First-principles data

* Ni$_{2}$Al$_{9}$ [No. 14], Hg atom occupying an Al lattice site (site 5 of 5), 1 in 36: r²SCAN+SOC (remark: doubtful: it includes the strain energy of another functional's geometry) substitution energy 0.76 eV
* ZrTi$_{2}$PtSi$_{4}$ [No. 6], Ag atom occupying a Pt lattice site, 1 in 4: r²SCAN-L (remark: doubtful: it includes the strain energy of another functional's geometry) substitution energy 1.16 eV